DFT results

* bare Rh(111) surface, Cl atom (bonded to 3 Rh of the surface) of reacted NbCl5 (split into Cl4Nb (on Rh) and Cl (on Rh)), coverage = 1.01/nm2: r2SCAN ΔSCF on r2SCAN+rVV10 geometries (remark: not checked against measurements; other products may be lower) ΔE_B(Cl 2p3/2) + Φ(adsorbate-free surface), relative to the average over 5 Cl bonded to Nb in gaseous NbCl5 -2.12 eV, initial-state part of the Cl 2p3/2 shift (relative to Cl bonded to Nb in gaseous NbCl5, a mean over 5 such atoms, after adding the adsorbate-free surface's work function) 0.67 eV, final-state (screening) part of the Cl 2p3/2 shift (relative to Cl bonded to Nb in gaseous NbCl5, a mean over 5 such atoms, after adding the adsorbate-free surface's work function) -2.79 eV
* unpassivated silicon (100) in the p(2×2) tilted-dimer structure, Cl atom (in Cl2Si; bonded to Si; one of 2 alike) of the adsorbed product of the step SiCl3* → SiCl2* + Cl* (earlier: Si2Cl6 dissociates at its bond to SiCl3; SiCl3 = trichlorosilyl), coverage = 0.85/nm2: r2SCAN ΔSCF on r2SCAN+rVV10 geometries (remark: not checked against measurements; the product may have lower forms) E_B(Cl 2p3/2) − E_B(Cl 2p3/2, Cl bonded to Si in Si2Cl6 gas) -2.23 eV, initial-state component of the Cl 2p3/2 binding energy shift with respect to Cl bound to Si in gaseous Si2Cl6 -0.42 eV, final-state relaxation contribution to the Cl 2p3/2 chemical shift from chlorine bonded to silicon in the free Si2Cl6 molecule -1.81 eV